Q: What does r2SCAN+rVV10 give for a cubic MgAl₂O₄(110)/orthorhombic BiInO₃(100) junction?
A: The separation work is 2.66 J m-2, the smallest cross-interface atomic separation is 1.81 angstrom and the interface dipole potential is 0.09 eV.

Task: estimate the r2SCAN+rVV10 result for Fm-3m MgS(100) on F-43m BN(100).
Answer: separation work 2.16 J m-2, smallest cross-interface atomic separation 1.87 angstrom and interface dipole potential -0.12 eV

Task: estimate the r2SCAN+rVV10 result for a cubic ZrN(100)/orthorhombic AlTaO₄(010) junction (remark: this method failed a lab check: work of separation).
Answer: separation work 2.03 J m-2

Task: estimate the r2SCAN+rVV10 result for a cubic TmAu(110)/tetragonal Ga₂AsP(100) [zincblende (110)] junction (remark: this method failed a lab check: work of separation).
Answer: separation work 1.77 J m-2

Q: What does r2SCAN+rVV10 give for R-3c Al2O3(01-12) on Pnma Ca2Si(001)?
A: The separation work is 1.14 J m-2, the smallest cross-interface atomic separation is 2.32 angstrom and the interface dipole potential is 0.37 eV.

Task: estimate the r2SCAN+rVV10 result for a B2 ThTe(110)/cubic BN(110) junction (remark: this method failed a lab check: work of separation).
Answer: separation work 1.32 J m-2

Task: estimate the r2SCAN+rVV10 result for a PuBr3-type DyCl₃(001)/monoclinic BiSe₂(10-1) junction.
Answer: separation work 0.22 J m-2, smallest cross-interface atomic separation 3.21 angstrom and interface dipole potential 0.22 eV

Q: What does r2SCAN+rVV10 give for an orthorhombic CuTe(001)/orthorhombic Gd₃GaO₆(110) junction (remark: this method failed a lab check: work of separation)?
A: The separation work is 0.38 J m-2.

Q: What does r2SCAN+rVV10 give for Ir(111) on top of baddeleyite-type HfO₂(−111) (remark: this method failed a lab check: a work of adhesion's change between two substrates)?
A: The ideal work of separation (W_sep) is 1.45 J m-2, the work of adhesion Wad (at most 2γ_metal) is 1.45 J m-2 and the equilibrium contact angle is 120 degrees.

Q: What does r2SCAN+rVV10 give for a CaF2-type NiSi₂(111)/monoclinic MgV₂O₆(001) junction (remark: this method failed a lab check: work of separation)?
A: The separation work is 1.00 J m-2.

Q: What does r2SCAN+rVV10 give for a cubic CdTe(110)/orthorhombic BaB₂Se₆(001) junction?
A: The separation work is 0.24 J m-2, the smallest cross-interface atomic separation is 2.90 angstrom and the interface dipole potential is -0.10 eV.

Q: What does r2SCAN+rVV10 give for a tetragonal Ba₂SnO₄(001)/6H SiC(10-10) junction?
A: The separation work is 1.10 J m-2, the smallest cross-interface atomic separation is 1.64 angstrom and the interface dipole potential is -3.45 eV.